Simulation summary

compound & functional & remark & ZPE-uncorrected reaction energy (electronic energies only) [eV] & reaction Gibbs energy at 200 °C with all gaseous species at partial pressures of 1 bar [eV] & reaction Gibbs energy at 300 °C with all gaseous species at partial pressures of 1 bar [eV] & reaction Gibbs energy at 400 °C with all gaseous species at partial pressures of 1 bar [eV] \\
\hline
conversion of one MoBr₄(g) with 2 CH₃CH(CH₃)OH(g) to Mo(s), releasing 2 CH₃C(CH₃)O(g) and 4 HBr(g) & rev-vdW-DF2 & this method missed its lab check, putting depositions too far uphill & 2.29 & -0.24 & -0.66 & -1.08 \\